Calculated properties

When B11 TiAg (P4/nmm) (+1.6% uniaxial strain along [110]) is calculated with LAK, the density of states within about 0.2 eV of the Fermi level is 0.356 states/eV per atom.
When BaVBr₆ (R3̄, No. 148) is calculated with PBEsol, the density of states within about 0.2 eV of the Fermi level is 0.676 states/eV per atom, the spin polarisation near the Fermi level is 100 % and the largest spin moment on one atom is 1.138 μB.
We ran AM05 on Sn₃SiC₂ (P1, No. 1) (pressure: 5 GPa) and found that its density of states within about 0.2 eV of the Fermi level is 0.146 states/eV per atom.
We ran r2SCAN on Mg₄CuGa (I422, No. 97) (biaxially strained by +2.4% in the (110) plane, cell otherwise fixed) and found that its density of states within about 0.2 eV of the Fermi level is 0.332 states/eV per atom and its mean in-plane stress, positive in tension is 2.903 GPa.
We ran r2SCAN on W (Fd3̄m, No. 227) ((001) plane strained biaxially by +1.5%) and found that its density of states within about 0.2 eV of the Fermi level is 1.274 states/eV per atom, its energy relative to the unstrained cell is 2.710 meV/atom and its mean in-plane stress, positive in tension is 2.122 GPa.
We ran MS0 on Mn2N (Pnnm) and found that its density of states within about 0.2 eV of the Fermi level is 0.486 states/eV per atom, its spin polarisation near the Fermi level is -10.20 % and its largest spin moment on one atom is 2.444 μB. Experiment gives Mn2N (orthorhombic, Pbcn) an ordered moment of 1.6 μB (for Mn, 120 K).
When BaZnBi2 (I4/mmm) is calculated with LDA, the density of states within about 0.2 eV of the Fermi level is 0.149 states/eV per atom.
When Y₂Mn₂Ga₂B (C2/m, No. 12) ((100) plane strained biaxially by +1%) is calculated with AM05, the density of states within about 0.2 eV of the Fermi level is 0.662 states/eV per atom.
We ran mBEEF on AgCu2Bi4 (R-3m) and found that its density of states within about 0.2 eV of the Fermi level is 0.454 states/eV per atom.
When Au4In2Sn (R-3m) is calculated with PBEsol, the density of states within about 0.2 eV of the Fermi level is 0.313 states/eV per atom.
We ran r2SCAN on CaLaSe2 (P4/mmm) (-0.75% biaxial strain in the (001) plane) and found that its density of states within about 0.2 eV of the Fermi level is 0.341 states/eV per atom, its mean Fermi velocity is 7.117 10⁵ m/s, its energy relative to the unstrained cell is 1.607 meV/atom and its mean in-plane stress, positive in tension is -1.287 GPa.
We ran LDA (VWN) on VTi₂ (Fd3̄m, No. 227) and found that its density of states within about 0.2 eV of the Fermi level is 2.754 states/eV per atom and its largest spin moment on one atom is 0.001 μB.
We ran PBEsol on Sr₂WAgO₆ (C2/m, No. 12) (+2.4% [001] uniaxial strain) and found that its density of states within about 0.2 eV of the Fermi level is 0.306 states/eV per atom, its energy relative to the unstrained cell is 2.686 meV/atom and its uniaxial stress, positive in tension is 2.748 GPa.
We ran PBEsol on Ta7Ni (I4/mmm) (at 1.5 GPa) and found that its density of states within about 0.2 eV of the Fermi level is 0.729 states/eV per atom.
We ran r2SCAN on A15 V₃Co (-3% [001] uniaxial strain) and found that its density of states within about 0.2 eV of the Fermi level is 0.658 states/eV per atom, its energy relative to the unstrained cell is 14.20 meV/atom and its uniaxial stress, positive in tension is -12.45 GPa.
When CoPt₆In (P4/mmm, No. 123) ((001) plane strained biaxially by +1%) is calculated with OFR2 (remark: not the ground state), the density of states within about 0.2 eV of the Fermi level is 1.062 states/eV per atom, the spin polarisation near the Fermi level is -14.62 %, the largest spin moment on one atom is 2.128 μB, the energy relative to the unstrained cell is 2.408 meV/atom and the mean in-plane stress, positive in tension is 2.408 GPa.
When CuSi (P6₃/mmc, No. 194) is calculated with PBEsol (remark: doubtful), the density of states within about 0.2 eV of the Fermi level is 0.382 states/eV per atom.
When ZrCuSi (P63/mmc) is calculated with OFR2, the density of states within about 0.2 eV of the Fermi level is 0.447 states/eV per atom.
When AlAuB₄ (P6/mmm, No. 191) (cell parameters taken from MgAuB₄) is calculated with r2SCAN, the density of states within about 0.2 eV of the Fermi level is 0.150 states/eV per atom.
When MgCu2ZnO4 (Pmm2) is calculated with LDA+U, the density of states within about 0.2 eV of the Fermi level is 0.201 states/eV per atom, the spin polarisation near the Fermi level is -27.48 % and the largest spin moment on one atom is 0.582 μB.
We ran LDA (VWN) on Pt₄NiCuGa₂ (P4/mmm, No. 123) and found that its density of states within about 0.2 eV of the Fermi level is 0.533 states/eV per atom.
We ran HSE03 on TaNi₂B₄ (Immm, No. 71) (pressure: 1.5 GPa) and found that its density of states within about 0.2 eV of the Fermi level is 0.279 states/eV per atom.
When TiAgCu2 (Pmm2) is calculated with HSE06, the density of states within about 0.2 eV of the Fermi level is 0.419 states/eV per atom.
When Sc₆RuS₂ (P6̄2m, No. 189) is calculated with r2SCAN, the density of states within about 0.2 eV of the Fermi level is 0.868 states/eV per atom.
When SnMoTe₄ (Cm, No. 8) is calculated with r2SCAN, the density of states within about 0.2 eV of the Fermi level is 0.523 states/eV per atom.
We ran HSE06 on LaOs₂Hg₂C (P4/mmm, No. 123) and found that its density of states within about 0.2 eV of the Fermi level is 0.475 states/eV per atom, its shear modulus (Hill average) is 86.73 GPa, its Young's modulus (Hill average) is 222.8 GPa, its elastic constant C11 is 359.9 GPa, its elastic constant C12 is 108.1 GPa and its elastic constant C13 is 112.4 GPa.
When Zr₂ZnO (Cmcm, No. 63) is calculated with HSE06, the density of states within about 0.2 eV of the Fermi level is 0.363 states/eV per atom.
When Mn₄N (Pm3̄m, No. 221) ((110) plane strained biaxially by +1.5%) is calculated with r2SCAN, the density of states within about 0.2 eV of the Fermi level is 0.832 states/eV per atom, the spin polarisation near the Fermi level is -67.52 % and the largest spin moment on one atom is 3.981 μB. As measured, unstrained Mn4N (Pm-3m) has an ordered moment of 3.9 μB (for Mn, corner Mn site).
When MnTiVS₄ (Cm, No. 8) is calculated with LDA, the density of states within about 0.2 eV of the Fermi level is 0.591 states/eV per atom, the spin polarisation near the Fermi level is -6.99 % and the largest spin moment on one atom is 1.304 μB.
When MoNi₃ (Pmmn, No. 59) ((001) plane strained biaxially by +2.4%) is calculated with LDA, the density of states within about 0.2 eV of the Fermi level is 0.863 states/eV per atom.
When YPdAl₅ (P4/mmm, No. 123) is calculated with PBEsol, the density of states within about 0.2 eV of the Fermi level is 0.312 states/eV per atom, the shear modulus (Hill average) is 63.90 GPa, the Young's modulus (Hill average) is 156.8 GPa, the elastic constant C11 is 204.3 GPa, the elastic constant C12 is 22.88 GPa and the elastic constant C13 is 53.52 GPa.
We ran PBEsol on TaIr (Pm-3m) and found that its density of states within about 0.2 eV of the Fermi level is 1.284 states/eV per atom and its mean Fermi velocity is 4.881 10⁵ m/s.